Simulation summary

* CoAl [P-6m2], (11-20) surface, 5.4 Å film: DFT-LDA net magnetization 0.30 μB/atom
* rutile VO2 [P42/mnm], (100)-oriented surface, thickness t = 11.3 Å: GGA-PBEsol net magnetization 0.33 μB/atom